Calculated properties

| compound | symmetry | system | functional | remark | result |
|---|---|---|---|---|---|
| ZrTaGe2 | No. 25 | under 10 GPa | LDA | - | density of states within about 0.2 eV of the Fermi level 0.465 states/eV per atom |
| Ni4GeSi | No. 187 | - | r²SCAN | - | density of states within about 0.2 eV of the Fermi level 0.579 states/eV per atom |
| Hf2Si3N5 | No. 139 | - | rSCAN | - | density of states within about 0.2 eV of the Fermi level 0.199 states/eV per atom |
| Ru2Ni | C2/m | -1.5% biaxial strain in the (001) plane | RPBE | - | density of states within about 0.2 eV of the Fermi level 1.164 states/eV per atom |
| SnCuO2 | No. 99 | - | r2SCAN+D3(BJ) | doubtful | density of states within about 0.2 eV of the Fermi level 0.292 states/eV per atom |
| InNbS4 | P-6m2 | +3% uniaxial strain along [11-20] | optB88-vdW | - | density of states within about 0.2 eV of the Fermi level 1.063 states/eV per atom; energy relative to the unstrained cell 3.615 meV/atom; uniaxial stress, positive in tension 1.914 GPa |
| TiTaRuCo | No. 47 | - | LDA | - | density of states within about 0.2 eV of the Fermi level 1.045 states/eV per atom; mean Fermi velocity 3.038 10⁵ m/s; spin polarisation near the Fermi level 2.77 %; largest spin moment on one atom 0.872 μB |
| Cu3GeSe4 | - | sheet | LDA | - | density of states within about 0.2 eV of the Fermi level 0.276 states/eV per atom |
| WP | No. 186 | - | WC | - | density of states within about 0.2 eV of the Fermi level 0.635 states/eV per atom; mean Fermi velocity 4.736 10⁵ m/s |
| CuInO2 | No. 107 | under 8 GPa | r2SCAN+D3(BJ) | - | density of states within about 0.2 eV of the Fermi level 0.204 states/eV per atom; mean Fermi velocity 5.533 10⁵ m/s |
| IrCu5 | No. 12 | in the unit cell of NiCu5 | r²SCAN | - | density of states within about 0.2 eV of the Fermi level 0.496 states/eV per atom |
| GaSb3Se2Te4 | Cm | - | LDA | doubtful: the cells may differ in a second way, such as a distortion that only some of them made, so their differences needn't come from the stated change | density of states within about 0.2 eV of the Fermi level 0.160 states/eV per atom |